Simulation summary

quadruple perovskite Cs4Bi2CdCl12 / r2SCAN+rVV10 / density 4.08 g/cm³ / energy above competing phases -1 meV/atom / cohesive energy 3.15 eV/atom
LiFe4PdO8 in C2/m / r2SCAN+U / density 5.21 g/cm³
RbCu2F5 in Pmc21 / r2SCAN / magnetic moment 0.00 μB per atom
KLa3P2S2 in R-3m / HSE06 / computed least direct gap 1.47 eV